{"formula": "triclinic C25H27N3O4", "sg": "#1", "xc": "r2SCAN+rVV10", "ratio of bulk modulus to shear modulus": 3.27, "speed of sound (longitudinal) [km s⁻¹]": 3.43, "shear wave velocity [km s⁻¹]": 1.60, "average speed of sound [km s⁻¹]": 1.80, "TD [K]": 257, "amorphous limit of the lattice thermal conductivity [W/(m·K)]": 0.84}
{"formula": "tetragonal intermetallic SrMgAlSn2", "sg": "#119", "xc": "DFT-r2SCAN", "absorptive part of the interband relative permittivity at 3 eV": 21, "absorptive part of the interband relative permittivity at 5 eV": 5.1}